DFT results

formula & space group & case & functional & ρ₀λ product along a (constant mean free path approximation) [×10⁻¹⁶ Ω m²] & ρλ along the c axis at constant λ [×10⁻¹⁶ Ω m²] & ρλ (constant λ, from direction-averaged σ) [×10⁻¹⁶ Ω m²] \\
\hline
BaCu2Sb2 & P4/nmm & r2SCAN structure & PBEsol & 14.9 & 51.1 & 19.5 \\